InSbS₃ (#36), using the InSbSe₃ cell parameters
functional: PBEsol0
calculated smallest direct gap: 2.350 eV

CS2 (Pnma), at 2 GPa
functional: HSE06+D3
calculated smallest direct gap: 3.734 eV

C₆H₁₄Fe₂N₄O₄Te₂ (#2)
functional: optB88-vdW+U
calculated smallest direct gap: 1.487 eV

In3Ga2N5 (C2/m)
functional: PBEsol+D3(BJ)
calculated smallest direct gap: 0.388 eV

ordered P₂Te₀.₂₅Se₂.₇₅ (#1)
functional: r2SCANh
calculated smallest direct gap: 2.400 eV

Ga₅H₉ (#107), under an applied pressure of 0.5 GPa
functional: HSE06+D3
calculated smallest direct gap: 3.344 eV
median optical excitation energy: 6.314 eV

CH4Sb2Te (P21212), at 0.5 GPa
functional: HSE06+D3
calculated smallest direct gap: 1.124 eV

Mg₂HgZnSeTe₃ (#25)
functional: B1WC
calculated smallest direct gap: 1.803 eV